DFT results

Calculations on monoclinic CuP2CrSe6 in C2 with rev-vdW-DF2 yield an energy of formation of -0.19 eV per atom. Calculations on tetragonal Cu2HgTiS4 in I-42m (+2.25% uniaxial strain along [100]) with HSE06 yield a volume of 20.5 Å³ per atom. With SOGGA, we obtain for tetragonal Fe2PtAl3 in P4/mmm (-1% uniaxial strain along [100]) a density of states within about 0.2 eV of the Fermi level of 0.719 states/eV per atom, a spin polarisation near the Fermi level of -43.08 %, a largest spin moment on one atom of 0.291 μB, an energy relative to the unstrained cell of 0.440 meV/atom and a uniaxial stress, positive in tension of -1.150 GPa. With r2SCAN, we obtain for Ni2SnSb in P-6m2 a volume of 17.0 Å³ per atom. With r2SCAN, we obtain for FeNi2Au in R-3m a volume of 13.1 Å³ per atom. Calculations on hexagonal MoCo3B2 in P6/mmm with HSE12s (remark: without LO-TO splitting) yield a top optical phonon of 774 cm⁻¹. With LDA, we obtain for monoclinic Ta4Se3S5 in Cm (Cm order with 58% unlike pairs) a density of states within about 0.4 eV of the Fermi level of 0.470 states/eV per atom. Calculations on K2Cu2STe in Amm2 (on the lattice of Rb2Cu2STe) with r2SCAN (remark: doubtful) yield a hole mass (harmonic mean over directions) of 0.604 m_e.